Computed values

Pb3S2Te in C2/m, C2/m ordering
functional: DFT (PBEsol)
formation enthalpy: -0.46 eV atom⁻¹

Sr3MoS6 in P2_1/c
functional: DFT (PBEsol)
formation enthalpy: -1.32 eV atom⁻¹

AgHg2InSe4 in P1
functional: GAM
formation enthalpy: -0.21 eV atom⁻¹

Co3Sn2Pd2Ni in P-4m2
functional: DFT (PBEsol)
formation enthalpy: -0.09 eV atom⁻¹

Ba2SnAs2 in Immm
functional: RPA@r²SCAN
formation enthalpy: -0.95 eV atom⁻¹

NiCuAl4 in P3m1
functional: SCAN
remark: doubtful: it includes the strain energy of another functional's geometry
formation enthalpy: -0.22 eV atom⁻¹

Ti5Co2 in C2/c
functional: DFT (PBEsol)
formation enthalpy: -0.21 eV atom⁻¹

ZrIn2Ga in I4/mmm
functional: RPA@r²SCAN
formation enthalpy: -0.38 eV atom⁻¹

In2Se5 in Cc
functional: rev-vdW-DF2
formation enthalpy: -0.33 eV atom⁻¹

AgAuZnSiSe4 in I-4
functional: PET-MAD-S 1.6 (machine-learned potential)
formation enthalpy: -0.36 eV atom⁻¹

SrRu2Ge2 in I4/mmm
functional: PBEsol+SOC
remark: doubtful: it includes the strain energy of another functional's geometry
formation enthalpy: -0.48 eV atom⁻¹

CuAl2SbSe2 in I-4m2
functional: rSCAN
remark: doubtful: it includes the strain energy of another functional's geometry
formation enthalpy: -0.54 eV atom⁻¹

HfSn2S4Se2 in P-3m1
functional: rev-vdW-DF2
formation enthalpy: -0.84 eV atom⁻¹

Sr2CaIn2As4 in C2/m
functional: vdW-DF
remark: doubtful: it includes the strain energy of another functional's geometry
formation enthalpy: -0.86 eV atom⁻¹

NbCo3Ge2 in P63/mmc
functional: MS2
remark: doubtful: it includes the strain energy of another functional's geometry
formation enthalpy: -0.39 eV atom⁻¹

Mg8S5Se2Te in P3m1
functional: DFT (PBEsol)
formation enthalpy: -1.26 eV atom⁻¹